Calculations on Si–O bond cleavage by aqueous HF2⁻ in the low-k organosilicate cluster model Si(CH3)(OH)2-OSiH3 (1 additional explicit water molecule(s), etchant 1 mol/L, associative pathway) with LC-ωPBE-D3(BJ)/SMD//B3LYP-D4 (remark: this method missed its lab check; with so few waters the separated reactants lie too high, so the etchant seems too reactive) yield a Gibbs free energy of the reactant complex relative to the separated reactants at 25 °C of 11.6 kJ/mol, a free energy of the Si–F bond-forming transition state TS1 relative to the isolated reactants at 25 °C of 61.5 kJ/mol, a free energy of the adduct intermediate relative to the isolated reactants at 25 °C of 51.1 kJ/mol, a G(TS2) − G(separated reactants) for Si–O bond breaking with H transfer at 25 °C of 62.0 kJ/mol and a relative Gibbs energy of the post-reaction complex (25 °C, separated reactants as zero) of 13.7 kJ/mol.
With LC-ωPBE-D3(BJ)/SMD//B3LYP-D4, we obtain for H3PO4-assisted hydrolysis of the Si–N bond in the SiCN cluster model SiF3-N(CH3)2 in aqueous solution (3 additional explicit water molecules, 1 M etchant, associative mechanism) (remark: this method missed its lab check) a Gibbs free energy of the reactant complex relative to the separated reactants at 25 °C of 24.7 kJ/mol, a free energy of TS1 (Si–O formation with H transfer) relative to the isolated reactants at 25 °C of 31.6 kJ/mol, a relative Gibbs energy of intermediate 1 (adduct, 25 °C, separated reactants = 0) of -50.5 kJ/mol, a Gibbs free energy of TS2 (Si–O bond formation) relative to the separated reactants at 25 °C of -21.1 kJ/mol, a G(INT2, adduct) − G(separated reactants) at 25 °C of -69.8 kJ/mol and a free energy of TS3 with respect to the isolated reactants at 25 °C for Si–O bond cleavage with 2 hydrogen transfers of -6.6 kJ/mol.
With r²SCAN-D4/SMD//B3LYP-D4, we obtain for the aqueous oxidation of the Ge-Si bond of GeH2(SiH3)-SiH3 (a cluster model of SiGe) by H2O2 (no further explicit waters, etchant at 1 mol/L, one-step oxidation) (remark: this method missed its lab check) a Gibbs free energy of the reactant complex relative to the separated reactants at 25 °C of 26.7 kJ/mol, a free energy of activation (ΔG‡) measured from the separate reactants for rupture of the Ge-Si and O-O bonds to give new Ge-O and Si-O bonds at 25 °C of 156.2 kJ/mol and a relative Gibbs energy of the post-reaction complex (25 °C, separated reactants as zero) of -400.1 kJ/mol.
With ωB97M-V/C-PCM//B3LYP-D4, we obtain for HF2⁻ attack on the Si-Si bond of SiH2(NH2)-SiH3 in water (cluster model of silicon-rich silicon nitride) (3 additional explicit water molecules, 1 M etchant, associative mechanism) (remark: this method missed its lab check) a Gibbs free energy of the reactant complex relative to the separated reactants at 25 °C of 44.0 kJ/mol, a free energy of the Si–F bond-forming transition state TS1 relative to the isolated reactants at 25 °C of 54.1 kJ/mol, a relative Gibbs energy of intermediate 1 (adduct, 25 °C, separated reactants = 0) of -5.8 kJ/mol, a Gibbs free energy of TS2 (Si–F bond formation) relative to the separated reactants at 25 °C of 12.5 kJ/mol, a G(INT2, adduct) − G(separated reactants) at 25 °C of -10.3 kJ/mol and a ΔG(TS3) vs. separated reactants, Si–Si bond breaking, T = 25 °C of 13.4 kJ/mol.
With ωB97M-V/SMD//B3LYP-D4, we obtain for the aqueous cleavage of the Si-O bond of Si(OH)2-O in the ring Si(OH)2O(SiH2O)2 (a cluster model of strained SiO2) by OH⁻ with N(CH3)4⁺ (3 further explicit waters, etchant at 1 mol/L, its parts already together, associative path) (remark: this method missed its lab check) a Gibbs free energy of the reactant complex relative to the separated reactants at 25 °C of -24.8 kJ/mol, a Gibbs free energy of the first transition state (Si-O bond formation and 2 H transfers) relative to the separated reactants at 25 °C of 31.2 kJ/mol, a free energy of the adduct intermediate relative to the isolated reactants at 25 °C of -12.9 kJ/mol, a Gibbs energy of the Si–O cleavage transition state (TS2) at 25 °C measured from the reactants at infinite separation of 8.7 kJ/mol and a relative Gibbs energy of the post-reaction complex (25 °C, separated reactants as zero) of -33.5 kJ/mol.
With LC-ωPBE-D3(BJ)/SMD//B3LYP-D4, we obtain for the aqueous oxidation of the Ge-H bond of Ge(SiH3)3-H (a cluster model of SiGe) by H2O2 with NH3 (3 further explicit waters, etchant at 1 mol/L, its parts already together, one-step oxidation) (remark: this method missed its lab check) a Gibbs free energy of the reactant complex relative to the separated reactants at 25 °C of 27.5 kJ/mol, a Gibbs energy of the transition state relative to the separated reactants (Ge-O forms, H-O forms, Ge-H breaks, O-O breaks and H transfer, 25 °C) of 171.8 kJ/mol and a relative Gibbs energy of the post-reaction complex (25 °C, separated reactants as zero) of -323.3 kJ/mol.
Calculations on the aqueous oxidation of the Si-P bond of SiH2(OH)-PH2 (a cluster model of phosphorus-doped silicon) by H2O2 with F⁻ (3 additional explicit water molecules, 1 M preassociated etchant, stepwise oxidation) with ωB97M-V/SMD//B3LYP-D4 (remark: this method missed its lab check) yield a Gibbs free energy of the reactant complex relative to the separated reactants at 25 °C of 10.3 kJ/mol, a free energy of TS1 (Si–O formation with H transfer) relative to the isolated reactants at 25 °C of 54.5 kJ/mol, a free energy of the adduct intermediate relative to the isolated reactants at 25 °C of 51.1 kJ/mol, a Gibbs free energy of TS2 relative to the free reactants at 25 °C (P–O forms, Si–P breaks, O–O breaks and 2 H transfers) of 81.3 kJ/mol and a relative Gibbs energy of the post-reaction complex (25 °C, separated reactants as zero) of -402.7 kJ/mol.
Calculations on the aqueous oxidation of the Si-Si bond of SiF3-SiH2BH3⁻ (a cluster model of boron-doped silicon) by H2O2 (stepwise oxidative pathway, 1 M etchant, 3 added explicit waters) with ωB97M-V/C-PCM//B3LYP-D4 (remark: this method missed its lab check) yield a Gibbs free energy of the reactant complex relative to the separated reactants at 25 °C of 36.3 kJ/mol, a free energy of the adduct intermediate relative to the isolated reactants at 25 °C of 70.3 kJ/mol, a G(TS2) − G(separated reactants) for Si–O bond making, Si–Si and O–O bond breaking and H transfer at 25 °C of 99.7 kJ/mol and a relative Gibbs energy of the post-reaction complex (25 °C, separated reactants as zero) of -497.4 kJ/mol.